First-principles data

[r2SCAN+rVV10] NaSi2P5 [C2/m]: density = 2.23 g/cm³, cohesive energy = 3.82 eV/atom
[DFT-PBEsol] CsSc3Bi2Te2 [P3m1]: density = 6.47 g/cm³, states at Fermi level = 0.19 per eV per atom
[r2SCAN+rVV10] CdZnSe₂ [R3m, #160]: density = 5.51 g/cm³, energy above competing phases = 27 meV/atom, cohesive energy = 2.85 eV/atom
[DFT-r2SCAN] Ni₂MnGa [Fm3̄m, #225]: density = 8.37 g/cm³, energy above competing phases = 11 meV/atom, cohesive energy = 4.22 eV/atom, states at Fermi level = 0.81 per eV per atom; vs experimental value: density = 8.13 g/cm³ (L21, powder, X-ray density from cell 5.825 A, X-ray diffraction)